First-principles data

| compound | symmetry | functional | volume [A^3/atom] |
|---|---|---|---|
| Fe4Ni3Pt2 | Imm2 | DFT (r2SCAN) | 12 |